Calculated properties

| formula | case | method | remark | result |
|---|---|---|---|---|
| activated complex in the gas-phase protolytic reaction RuF₅ + HN(CH₃)₂ → Ru(N(CH₃)₂)F₄ + HF | quartet path | ωB97X-D3(BJ) | - | magnitude of the imaginary vibrational frequency 516 cm-1; total Hirshfeld charge of the reactant 1 fragment -0.19 e; α minus β electron population on the first reactant's atoms 2.81 |
| reaction Pt(CH3)3(Cp)* → Pt(CH2)(CH3)2(Cp)* + H* on Si-terminated PtSi(011) (axes b < a < c) precovered with 5.7 I per nm² | A = 1.58 nm² | harmonic transition-state theory on rev-vdW-DF2 | this method missed its lab check on clean surfaces' barriers; the surface itself rearranges; may be too fast, as any rise to the separated fragments isn't counted | base-10 logarithm of the forward reaction rate constant in s⁻¹ at 200 °C -12.2; base-10 logarithm of the forward reaction rate constant in s⁻¹ at 300 °C -8.1; base-10 logarithm of the forward reaction rate constant in s⁻¹ at 400 °C -5.2 |
| a-In-Zn-O (cation ratio In:Zn = 1:2) | In atom (bonded to 5 O; to 6 O without the defect; 2.42 Å from the defect) at an O vacancy with one H 2.4 Å away (charge -1; as H on metal; the missing O was bonded to 2 In and 2 Zn; the metals nearest to the vacant site are In at 1.8 Å, Zn at 2.2 Å, In at 2.4 Å, Zn at 2.4 Å and Zn at 3.5 Å) | DFT-r2SCAN | not checked against measurements; a learned potential made the glass; it may ionize in a larger cell; metals trap two of the electrons, and in HSE06 such forms are almost never as stable as charge +1; without the cell's charged background, about 0.2 eV higher per unit of positive charge; with the core hole its sign may differ | initial-state ΔBE(In 1s) vs. the In mean in the defect-free film -0.01 eV; defect-induced initial-state shift in the In 1s binding energy of the same atom 0.32 eV |
| V_Si near the interface of SiO₂ on strain-relaxed Si₀.₂₅Ge₀.₇₅(001) | 0.2 Å deep in the a-SiO₂ layer measured from interface 1, bonded to 2 O and 2 Si | TASK | one site in one model; one charge is only metastable; the defect moves or rebonds away from this site; includes a wider rearrangement of the stack; the same calculation in HSE06 missed its lab check | (0/-1) charge transition level above the VBM of Si₀.₂₅Ge₀.₇₅ 1.08 eV |
| bare monoclinic-phase HfO₂ (1̄11) substrate | C atom (in CH3Cl2Si; bonded to 3 H and Si) of reacted SiMeCl3 (split into CH3Cl2Si (on Hf and O) and Cl (on Hf)), θ = 0.76 nm⁻² | HSE06 ΔSCF on r2SCAN+rVV10 geometries | its lab check passed, but had no case like this; other products may be lower | C 1s core-level binding energy (CLBE, from the surface's pre-adsorption vacuum level, aligned to one measured peak) 290.20 eV |
| aqueous [Ru(C2H7NO)(OH)(H2O)4]⁺ | octahedral, singlet, ligand bound by 1 amine N, protonated at alcohol O; ligand, in any protonation state: ethanolamine | B3LYP-D4/C-PCM with no outer waters | - | max. harmonic vib. freq. 3819 cm-1 |
| a-In-Ga-O (cation ratio In:Ga = 1:5) | O atom (bonded to 3 Ga; 3.98 Å from the defect) at interstitial H (charge -1; as a hydroxyl; nearest metals Ga at 2.2 Å, Ga at 2.3 Å, In at 2.7 Å, Ga at 3.3 Å and Ga at 3.6 Å) | DFT-r2SCAN | such values missed their lab check; a learned potential made the glass; the structure isn't a minimum in HSE06; it may ionize in a larger cell; metals trap two of the electrons, and in HSE06 such forms are almost never as stable as charge +1 | ¹⁷O quadrupolar coupling constant C_Q 5.21 MHz; EFG asymmetry parameter η 0.18 |
| hydroxylated monoclinic ZrO₂ (001) facet with 7.5 μ-OH groups per nm² | surface O atom (bonded to H and 2 Zr, and to Al of the adsorbate; 0.1 Å above the adsorbate-free surface's top heavy atom) beside the adsorbed product of the step O-H* + AlCl3 → O-AlCl2* + HCl, θ = 0.93 nm⁻² | HSE06 ΔSCF on r2SCAN+rVV10 geometries | its lab check passed, but had no case like this; the product may have lower forms | O 1s core-level binding energy (CLBE, from the surface's pre-adsorption vacuum level, aligned to one measured peak) 537.20 eV; ΔBE(O 1s) vs. the substrate peak 2.15 eV |
| Ge(100)-(2×1), with one OH and one H on each dimer, and every OH on the same side of the row | band of the bend of OH bonded to Ge (the lower in wavenumber of 2 such; one mode per cell) at the reacting site after the step O-H* + Hf(NEtMe)4 → O-Hf(NEtMe)3* + HNEtMe, 1.3 nm² cell | r2SCAN+rVV10 | not checked against measurements; the product may have lower forms | IR intensity per cell from the dynamic dipole normal to the surface 18 km/mol |
| TS3 for H₂O₂ oxidation of the Al–P bond in AlCl₂(H₂O)–PH₂, an AlP cluster model, in aqueous solution | 3 further explicit waters, etchant at 1 mol/L, multistep oxidation; at this point: 2 H transfers | ωB97M-V/SMD//B3LYP-D4 | - | Wiberg bond index of the Al–P bond to the leaving group 0.42; IAO partial charge of the central Al 1.08 e; IAO atomic charge on the departing P atom 0.22 e |
| *Hf(NH₂)F₂ → *Hf(NH)F₂ + *H on the Hf/N-terminated HfN(100) facet | - | RPBE//rev-vdW-DF2 | this method puts whole depositions too far uphill | ΔE_rxn (species adsorbed separately) -0.33 eV |
| hydroxylated (0001) surface of α-quartz SiO₂ with 9.7 geminal Si-OH groups per nm² | etch step (*O)Si(OH)3 + H2O(g) + NH3(g) → *OH + NH3(g) + Si(OH)4(g) (H2O breaking the last Si-O back bond, with NH3 as the proton's relay; once the site has reacted with 1 H2O), in-plane cell area of 1.44 nm² | RPBE//r2SCAN+rVV10 | r2SCAN+rVV10 missed its lab check on barriers; other bonds change too | transition-state energy relative to the adsorbed products 0.92 eV |
| SiH₃ adsorbed on the Mo(110) surface with 2.3 preadsorbed Cp ligands per nm² | A = 1.75 nm² | r2SCAN+rVV10//rev-vdW-DF2 | the same calculation in rev-vdW-DF2 missed its lab check on clean surfaces; the clean surface's cell may differ in width | change in E_ads with respect to the pristine surface (positive = less strongly bound) -0.14 eV |
| rock salt zirconium mononitride | diffusion of the Pd_{Zr}-V_{Zr} complex, path: the lowest for long-range travel | RPBE | a rival form or path lies close; not checked against measurements | lowest principal component of the activation elastic dipole tensor, transition state minus the orientation average of the ground state (positive if the crystal expands) -2.6 eV; intermediate principal component of the activation elastic dipole, saddle point minus orientation-averaged ground state (positive if it expands the crystal) 5.9 eV; largest principal value of the saddle-point elastic dipole tensor relative to the orientationally averaged ground-state dipole tensor (positive for lattice expansion) 16.3 eV |
| 4H-carborundum | complex formed by Ga replacing Si and O replacing C, 4H polytype, +1 charge state, Si site with 4 C neighbors at 1.89–1.90 Å and C site with 4 Si neighbors at 1.88–1.90 Å | DFT-r2SCAN | - | average partial charge from Bader analysis of 3 silicon atoms 2.5 Å away from the defect center 2.81 e; average partial charge from Bader analysis of 3 carbon atoms 2.5 Å away from the defect center -2.51 e; average partial charge from Bader analysis of 5 carbon atoms 3.2 Å away from the defect center -2.76 e; average partial charge from Bader analysis of 3 carbon atoms 3.9 Å away from the defect center -2.77 e; average partial charge from Bader analysis of 3 silicon atoms 3.9 Å away from the defect center 2.78 e |
| single Cr atom adsorbed at the B step edge (triangular microfacet) of Ru(0001) | - | transition-state theory on r2SCAN+rVV10 with PBEsol's prefactor | this method missed its lab check on barriers; the program warned about an electronic state; functionals disagree on its spin; the slab's magnetism may be an artefact | Γ_edge per path for hops along the step foot at 25 °C 1.6e+08 s⁻¹; Γ_edge per path for hops along the step foot at 100 °C 9.4e+08 s⁻¹; Γ_edge per path for hops along the step foot at 250 °C 7.2e+09 s⁻¹; Γ_edge per path for hops along the step foot at 400 °C 2.2e+10 s⁻¹ |